Calculated properties

With G0W0@ωB97X-D3(BJ)//ωB97X-D3(BJ), we obtain for gaseous MgCl(NCO) (name: chloro(isocyanato)magnesium) (remark: not checked against measurements) an electron binding energy of occupied level 2, numbered downward from the highest with degenerate levels taken together of 12.0 eV, an electron binding energy of occupied level 3, numbered downward from the highest with degenerate levels taken together of 13.0 eV, an electron binding energy of occupied level 4, numbered downward from the highest with degenerate levels taken together of 15.5 eV, an electron binding energy of occupied level 5, numbered downward from the highest with degenerate levels taken together of 16.1 eV, an electron binding energy of occupied level 6, numbered downward from the highest with degenerate levels taken together of 17.4 eV and an electron binding energy of occupied level 7, numbered downward from the highest with degenerate levels taken together of 24.4 eV. Calculations on gaseous SbH(NHMe)2 (name: hydridobis(methylamido)antimony) with G0W0@ωB97X-D3(BJ)//ωB97X-D3(BJ) (remark: not checked against measurements) yield an electron binding energy of occupied level 2, numbered downward from the highest with degenerate levels taken together of 9.4 eV, an electron binding energy of occupied level 3, numbered downward from the highest with degenerate levels taken together of 9.5 eV, an electron binding energy of occupied level 4, numbered downward from the highest with degenerate levels taken together of 11.9 eV, an electron binding energy of occupied level 5, numbered downward from the highest with degenerate levels taken together of 12.4 eV, an electron binding energy of occupied level 6, numbered downward from the highest with degenerate levels taken together of 13.9 eV and an electron binding energy of occupied level 7, numbered downward from the highest with degenerate levels taken together of 14.3 eV. With G0W0@ωB97X-D3(BJ)//ωB97X-D3(BJ), we obtain for gaseous SnCl3(dmae) (name: trichloro(2-dimethylaminoethoxo)tin) (remark: not checked against measurements) an electron binding energy of occupied level 2, numbered downward from the highest with degenerate levels taken together of 10.9 eV, an electron binding energy of occupied level 3, numbered downward from the highest with degenerate levels taken together of 10.9 eV, an electron binding energy of occupied level 4, numbered downward from the highest with degenerate levels taken together of 11.3 eV, an electron binding energy of occupied level 5, numbered downward from the highest with degenerate levels taken together of 11.6 eV, an electron binding energy of occupied level 6, numbered downward from the highest with degenerate levels taken together of 11.8 eV and an electron binding energy of occupied level 7, numbered downward from the highest with degenerate levels taken together of 12.1 eV. With G0W0@ωB97X-D3(BJ)//ωB97X-D3(BJ), we obtain for gaseous Ga(NH2)(NHtBu)2 (name: amidobis(tert-butylamido)gallium) (remark: not checked against measurements) an electron binding energy of occupied level 2, numbered downward from the highest with degenerate levels taken together of 8.7 eV, an electron binding energy of occupied level 3, numbered downward from the highest with degenerate levels taken together of 9.7 eV, an electron binding energy of occupied level 4, numbered downward from the highest with degenerate levels taken together of 11.0 eV, an electron binding energy of occupied level 5, numbered downward from the highest with degenerate levels taken together of 11.3 eV, an electron binding energy of occupied level 6, numbered downward from the highest with degenerate levels taken together of 12.0 eV and an electron binding energy of occupied level 7, numbered downward from the highest with degenerate levels taken together of 12.2 eV. Calculations on gaseous AlF3(OMe2) (name: (dimethyl ether)trifluoroaluminium) with G0W0@ωB97X-D3(BJ)//ωB97X-D3(BJ) (remark: not checked against measurements) yield an electron binding energy of occupied level 2, numbered downward from the highest with degenerate levels taken together of 13.9 eV, an electron binding energy of occupied level 3, numbered downward from the highest with degenerate levels taken together of 14.4 eV, an electron binding energy of occupied level 4, numbered downward from the highest with degenerate levels taken together of 14.7 eV, an electron binding energy of occupied level 5, numbered downward from the highest with degenerate levels taken together of 15.1 eV, an electron binding energy of occupied level 6, numbered downward from the highest with degenerate levels taken together of 15.5 eV and an electron binding energy of occupied level 7, numbered downward from the highest with degenerate levels taken together of 15.6 eV. With G0W0@ωB97X-D3(BJ)//ωB97X-D3(BJ), we obtain for gaseous TeS2 (name: tellurium disulfide) (remark: not checked against measurements) an electron binding energy of occupied level 2, numbered downward from the highest with degenerate levels taken together of 11.8 eV, an electron binding energy of occupied level 3, numbered downward from the highest with degenerate levels taken together of 12.2 eV, an electron binding energy of occupied level 4, numbered downward from the highest with degenerate levels taken together of 12.8 eV, an electron binding energy of occupied level 5, numbered downward from the highest with degenerate levels taken together of 17.8 eV, an electron binding energy of occupied level 6, numbered downward from the highest with degenerate levels taken together of 21.3 eV and an electron binding energy of occupied level 7, numbered downward from the highest with degenerate levels taken together of 23.8 eV. Calculations on gaseous AlCl2(NHMe) (name: dichloro(methylamido)aluminium) with G0W0@ωB97X-D3(BJ)//ωB97X-D3(BJ) (remark: not checked against measurements) yield an electron binding energy of occupied level 2, numbered downward from the highest with degenerate levels taken together of 11.9 eV, an electron binding energy of occupied level 3, numbered downward from the highest with degenerate levels taken together of 12.2 eV, an electron binding energy of occupied level 4, numbered downward from the highest with degenerate levels taken together of 12.4 eV, an electron binding energy of occupied level 5, numbered downward from the highest with degenerate levels taken together of 12.6 eV, an electron binding energy of occupied level 6, numbered downward from the highest with degenerate levels taken together of 13.1 eV and an electron binding energy of occupied level 7, numbered downward from the highest with degenerate levels taken together of 13.5 eV. With G0W0@ωB97X-D3(BJ)//ωB97X-D3(BJ), we obtain for gaseous ZnMe(SMe) (name: (methanethiolato)(methyl)zinc) (remark: not checked against measurements) an electron binding energy of occupied level 2, numbered downward from the highest with degenerate levels taken together of 9.7 eV, an electron binding energy of occupied level 3, numbered downward from the highest with degenerate levels taken together of 11.2 eV, an electron binding energy of occupied level 4, numbered downward from the highest with degenerate levels taken together of 12.5 eV, an electron binding energy of occupied level 5, numbered downward from the highest with degenerate levels taken together of 13.9 eV, an electron binding energy of occupied level 6, numbered downward from the highest with degenerate levels taken together of 14.9 eV and an electron binding energy of occupied level 7, numbered downward from the highest with degenerate levels taken together of 14.9 eV. Calculations on gaseous AlCl2(dmae) (name: dichloro(2-dimethylaminoethoxo)aluminium) with G0W0@ωB97X-D3(BJ)//ωB97X-D3(BJ) (remark: not checked against measurements) yield an electron binding energy of occupied level 2, numbered downward from the highest with degenerate levels taken together of 11.1 eV, an electron binding energy of occupied level 3, numbered downward from the highest with degenerate levels taken together of 11.1 eV, an electron binding energy of occupied level 4, numbered downward from the highest with degenerate levels taken together of 11.4 eV, an electron binding energy of occupied level 5, numbered downward from the highest with degenerate levels taken together of 11.7 eV, an electron binding energy of occupied level 6, numbered downward from the highest with degenerate levels taken together of 12.2 eV and an electron binding energy of occupied level 7, numbered downward from the highest with degenerate levels taken together of 12.7 eV. Calculations on gaseous AlH2(NCO) (name: dihydrido(isocyanato)aluminium) with G0W0@ωB97X-D3(BJ)//ωB97X-D3(BJ) (remark: not checked against measurements) yield an electron binding energy of occupied level 2, numbered downward from the highest with degenerate levels taken together of 11.6 eV, an electron binding energy of occupied level 3, numbered downward from the highest with degenerate levels taken together of 12.3 eV, an electron binding energy of occupied level 4, numbered downward from the highest with degenerate levels taken together of 13.9 eV, an electron binding energy of occupied level 5, numbered downward from the highest with degenerate levels taken together of 15.9 eV, an electron binding energy of occupied level 6, numbered downward from the highest with degenerate levels taken together of 17.1 eV and an electron binding energy of occupied level 7, numbered downward from the highest with degenerate levels taken together of 18.7 eV.